Calculated properties

Within r2SCAN, LuB₂/α-Ga₂O₃(0001) is found to have an interface energy E_int of -2.63 J/m². Within r2SCAN, SrSi on c-BN(110) is found to have an interface energy E_int of 3.04 J/m². Within r2SCAN, ErAu/AlGaAs₂(110) is found to have an interface energy E_int of -0.04 J/m². Within r2SCAN, Yb₃Si₅/InGaAs₂(110) is found to have an interface energy E_int of -0.17 J/m². Within r2SCAN, Yb₃Si₅/4H-SiC(0001) is found to have an interface energy E_int of 1.86 J/m². Within r2SCAN, PdSb₂/3C-SiC(100) is found to have an interface energy E_int of 1.26 J/m². Within r2SCAN, VN/BeTe(110) is found to have an interface energy E_int of 1.25 J/m². TaN on diamond(110) was studied in r2SCAN, where its interface energy E_int equals 4.32 J/m². Ti3Cu4 on AlGaSb2(001) was studied in r2SCAN, where its interface energy E_int equals 0.41 J/m². Within r2SCAN, Er on Si(110) is found to have an interface energy E_int of -1.10 J/m². Within r2SCAN, HfGe₂/InGaAs₂(001) is found to have an interface energy E_int of -0.23 J/m². Within r2SCAN, LaPt₂/InGaP₂(110) is found to have an interface energy E_int of 0.17 J/m². Within r2SCAN, ZrGa/InGaAs₂(001) is found to have an interface energy E_int of -0.64 J/m². Within r2SCAN, ScCo₂/SiGe(110) is found to have an interface energy E_int of 0.27 J/m². Within r2SCAN, La/CdZnTe₂(001) is found to have an interface energy E_int of -2.92 J/m². LaPd₅/6H-SiC(0001) was studied in r2SCAN, where its interface energy E_int equals 0.79 J/m². Yb₃Ge₅/H-terminated diamond(100) was studied in r2SCAN, where its interface energy E_int equals 1.06 J/m². Within r2SCAN, Yb₃Si₅/InGaP₂(001) is found to have an interface energy E_int of -0.41 J/m². Within r2SCAN, Pt on F-terminated diamond(001) is found to have an interface energy E_int of -2.32 J/m². Within r2SCAN, PtSn4 on 3C-SiC(001) is found to have an interface energy E_int of 1.19 J/m². Within r2SCAN, TiFe₂Ga/CdSe(0001̄) is found to have an interface energy E_int of -0.23 J/m². Zn on CdS(10-10) was studied in r2SCAN, where its interface energy E_int equals 0.05 J/m². CrPt₃/6H-SiC(0001) was studied in r2SCAN, where its interface energy E_int equals 0.38 J/m². Within r2SCAN, NbN/AlAs(001) is found to have an interface energy E_int of 0.75 J/m². Within r2SCAN, TiFe₂/Ge(111) is found to have an interface energy E_int of 0.28 J/m². La3Te4 on InAlAs2(001) was studied in r2SCAN, where its interface energy E_int equals 0.04 J/m². Yb3Ge5 on AlGaN2(0001) was studied in r2SCAN, where its interface energy E_int equals 1.27 J/m². Co/AlGaSb₂(110) was studied in r2SCAN, where its interface energy E_int equals 1.25 J/m². Lu/GaN(0001) was studied in r2SCAN, where its interface energy E_int equals -3.98 J/m². Within r2SCAN, Yb/InAs(110) is found to have an interface energy E_int of -3.50 J/m².